{"formula": "CoCu2In2", "sg": "P3m1", "case": "on the lattice of CoAu2In2", "xc": "WC", "calculated band gap [eV]": 0.00}
{"formula": "GaAsSSe3", "sg": "P1", "case": "on the lattice of InAsSSe3", "xc": "PBEsol", "remark": "without LO-TO splitting", "highest zone-center phonon [cm-1]": 365}
{"formula": "AuClCsRb", "sg": "R3m", "xc": "PBEsol", "volume [Å³/atom]": 40.3}
{"formula": "AlMg2Zn3", "sg": "R-3m", "case": "+0.8% equibiaxial strain in (0001)", "xc": "AM05", "density of states within about 0.2 eV of the Fermi level [states/eV per atom]": 0.327}